With HSE06 ΔSCF on r²SCAN geometries, we obtain for vanadium replacing Ga in IGZO (P2/m) (Ga and Zn ordered in rows, charge +2, atom: O with 1 V at 1.71 Å and 2 Zn at 2.08 Å, 1.7 Å from the defect) (remark: such values missed their lab check) an O 1s XPS chemical shift vs. the equivalent site in the defect-free crystal of 1.53 eV and an O 1s core-level binding energy shift relative to the average over O sites in the perfect crystal of 1.59 eV.